Calculations on cation-anion co-doped m-HfO2 (P21/c), Sc on 12.5% of cation sites, F on 6.25% of anion sites (no applied stress, one SQS realization with cell contents Hf28Sc4O60F4) with r2SCAN+rVV10 yield an effective coordination number of fluorine of 2.9 and an average bond distance of F to its bonded neighbors of 2.180 angstrom. Calculations on a Zn atom (with a share of the trapped electrons; neighbours O at 1.99, 2.02 and 2.29 Å; nearest metal Ga at 2.51 Å; 1.57 Å from the defect) at an O vacancy (charge 0; the missing O was bonded to 2 Ga and 1 Zn; nearest metals Zn at 1.6 Å, Ga at 1.6 Å, Ga at 2.7 Å, Zn at 3.7 Å and Ga at 3.7 Å) in amorphous gallium zinc oxide with an atomic Ga:Zn ratio of 1:1 with HSE06 ΔSCF on r2SCAN geometries (remark: not checked against measurements; a learned potential made the glass) yield a Zn 2p core-level binding energy shift relative to the Zn average in the defect-free film of -0.06 eV. With ωB97M-V//r2SCAN+rVV10 with a CCSD(T) cluster correction, we obtain for the reaction Ge2H6(g) + H* → GeH3* + GeH4(g) (exchange with a surface group; the molecule's Ge atom gives one of its own H atoms to the leaving group, and takes the surface's) at a surface Si atom at a step's edge on hydrogen-covered silicon (001)-2×1 surface containing nonrebonded SB steps (slab model with a 4.73 nm² lateral cell) (remark: not checked against measurements) an energy barrier measured from the adsorbed state of 1.71 eV, a transition-state energy relative to the separated reactants of 1.28 eV, a ΔE‡_rev (adsorbed products) of 1.61 eV and an overall energy barrier including desorption (largest rise from any state to a later one) of 1.71 eV. Calculations on the reaction Ti(N(CH3)2)2* + H* → Ti(N(CH3)2)* + HN(CH3)2* on Al-terminated Al3Ti(110) with r2SCAN+rVV10//rev-vdW-DF2 (remark: this method puts whole depositions too far uphill; may include the slab's own magnetism; the program warned about an electronic state) yield a Δ_rE for separately adsorbed species of 0.69 eV. With TASK, we obtain for the H interstitial at the a-SiO2/a-InGaZnO4 interface, structural model 2 (z = 0.4 Å into a-SiO2 (z = 0 at interface 2), nearest bonded atoms 1 O at q = +1 and 1 Zn at q = -1) (remark: one site in one model; one charge is only metastable; the H stays a proton, with its electrons on the stack's own atoms; its depth differs with its charge; the same calculation in HSE06 missed its lab check) a (+1/0) charge transition level above the VBM of amorphous InGaZnO4 of 3.68 eV. Calculations on a C atom (bonded to 2 H, O and C) of intact adsorbed EtOH on non-crystalline InGaZnO4 carrying 6.9 OH per nm² of surface (0.86 nm⁻² coverage) with r2SCAN on r2SCAN+rVV10 geometries (remark: one small patch, and a learned potential made the glass; the surface is metastable, as it has a lower form) yield an atoms-in-molecules (AIM) charge on C in the ground state of 0.53 e, a Bader charge of C with the core hole (hole charge included) of -0.59 e and a number of electrons gained by the adsorbate on core-hole formation from Bader analysis, which overestimates the charge transfer of 0.15. With r²SCAN, we obtain for Ga on Si's site next to interstitial H in α-quartz SiO2 [P3221] (net spin 1 μB at charge +1 and 0 μB at charge 0) (remark: one charge would lose its carrier to a band; depends on the cell's size; from an extrapolated curve; such values missed their lab check) a reorganization energy in charge state +1, from the optimized geometry of charge state 0 of 0.41 eV and a S_HR in charge state +1, from the geometry of charge state 0 of 6.3. With ωB97M-V//ωB97X-D3(BJ), we obtain for the gas-phase dissociation AcOMe⁺ → OAc⁺ (rearranged) + CH3 (parent molecule: methyl acetate) (remark: not checked against measurements) a 0 K dissociation energy of 1.32 eV. Calculations on the reaction Ru(EtCp)2 → C14H17Ru* + H* (by C-H scission; Ru(EtCp)2 = bis(ethylcyclopentadienyl)ruthenium) at a full inhibitor layer of bis(dimethylamino)dimethylsilane (bound by SiMe2(NMe2)2 → SiC4H12N* + C2H6N*; 1.3 per nm²) on bare W(110) surface (1.48 nm² supercell, gas pressure 10 Pa) with transition-state theory on optB88-vdW//r2SCAN+rVV10 (remark: not checked against measurements; an unconfirmed saddle; assumes that the H is carried off; the inhibitors move aside, over an unknown barrier; with estimated vibrations) yield a log10 of the net rate per site in s⁻¹ at 150 °C, ignoring competing reactions of -6.8, a log10 of the net rate per site in s⁻¹ at 250 °C, ignoring competing reactions of -5.9 and a log10 of the net rate per site in s⁻¹ at 350 °C, ignoring competing reactions of -5.2. With ωB97X-D3(BJ), we obtain for gaseous Sn(OH)2⁻ (doublet, anion of: dihydroxotin) a tin–oxygen distance (centre to ligand) of 2.077 angstrom and an O–Sn–O valence angle of 93 °. With rev-vdW-DF2, we obtain for the reaction Ru(Me-amd)2* → Ru(CH3NC(CH3)NCH2)(Me-amd)* + H* on Ru(10-11) (Me-amd: N,N'-dimethylacetamidinate) a length of the breaking C-H bond in the transition state of 1.54 angstrom, an imaginary frequency of the transition state (magnitude, rigid slab) of 923 1/cm, a transition-state net Bader charge of the adsorbate of -0.87 e and a zero-point energy contribution to the forward activation barrier of -0.16 eV. With r²SCAN, we obtain for an In atom (bonded to 6 O; 3.91 Å from the defect) at an O vacancy (charge 0; the missing O was bonded to 3 Ga; nearest metals Ga at 1.5 Å, Ga at 1.6 Å, Ga at 2.2 Å, Ga at 3.5 Å and Ga at 3.9 Å) in amorphous indium gallium oxide with an atomic In:Ga ratio of 1:5 (remark: such values missed their lab check, which had only other elements; a learned potential made the glass) a ¹¹⁵In quadrupole coupling C_Q (eQV_zz/h) of 131 MHz and an EFG tensor asymmetry of 0.36.